| crystal | space group | system | method | remark | substitutional energy [eV] |
|---|---|---|---|---|---|
| La₃Sn₄Bi | #140 | point defect Pb_Sn, 1 out of 16 | optPBE-vdW | doubtful: it includes the strain energy of another functional's geometry | 0.3 |
| FePSe | #14 | point defect Si_P, 1 out of 12 | r2SCAN+rVV10 | doubtful: it includes the strain energy of another functional's geometry | 1.1 |